- Zr3Co3Al (Cmcm): r2SCAN ξ0 (clean limit, r2SCAN) 379 nm, London penetration depth λL in the clean limit 71 nm, r2SCAN product λ⟨ω²⟩ of EPC constant and mean square phonon frequency 169 meV², α²F-weighted log-average phonon energy from r2SCAN 16.2 meV
- Li2Cu7Ga3 (No. 139): r2SCAN ξ0 (clean limit, r2SCAN) 10067 nm, clean-limit London penetration depth (r2SCAN) 29 nm, r2SCAN product λ⟨ω²⟩ of EPC constant and mean square phonon frequency 122 meV², α²F-weighted log-average phonon energy from r2SCAN 12.2 meV
- Zr4BN2 (No. 63): r2SCAN ξ0 (clean limit, r2SCAN) 2359 nm, clean-limit London penetration depth (r2SCAN) 80 nm, r2SCAN product λ⟨ω²⟩ of EPC constant and mean square phonon frequency 482 meV², α²F-weighted log-average phonon energy from r2SCAN 27.7 meV, clean-limit depairing current density 0.67 MA/cm²
- Nb2VC2 (No. 12): r2SCAN ξ0 (clean limit, r2SCAN) 1477 nm, clean-limit London penetration depth (r2SCAN) 60 nm, r2SCAN product λ⟨ω²⟩ of EPC constant and mean square phonon frequency 657 meV², α²F-weighted log-average phonon energy from r2SCAN 30.1 meV
- Pt2SnBi (No. 187): r2SCAN ξ0 (clean limit, r2SCAN) 2784 nm, clean-limit London penetration depth (r2SCAN) 38 nm, r2SCAN product λ⟨ω²⟩ of EPC constant and mean square phonon frequency 45 meV², α²F-weighted log-average phonon energy from r2SCAN 8.2 meV